compound  case  functional  remark  lowest-formation-energy charge state with the Fermi level at the valence band edge of amorphous La2O3 [e]  stable charge state at the CBM of amorphous La2O3 [e]
O interstitial near the amorphous La2O3/amorphous SiO2 interface  in amorphous La2O3, 4.4 Å from interface 1, coordinated by 2 La and 1 Si in charge state +2 and by 2 La and 1 Si in charge state -2  r2SCAN  one site in one model; shallow levels aren't counted; includes a wider rearrangement of the stack; the defect moves or rebonds away from this site; its depth differs with its charge  2  -2
O vacancy in the vicinity of the a-HfO2/a-La2O3 interface  3.5 Å from interface 1 in a-La2O3, coordinated by 4 La  r2SCAN  one site in one model; shallow levels aren't counted; the defect moves or rebonds away from this site; includes a wider rearrangement of the stack; a charge that is stable in HSE06 wasn't tried in r2SCAN; a lower structure may be missing  2  0.00